Calculated properties

r2SCAN meta-GGA run on (11-21)-oriented InLaPt surface [P-62m, No. 189], terminated by a half layer of PtIn over La finished: WF = 3.5 eV
r²SCAN+rVV10 with HSE06 band edges run on SSeSi [C2/m, No. 12], F_Se center, defect formation energy minimized over growth conditions finished: defect formation energy E^f for a mid-gap Fermi level = 2.01 eV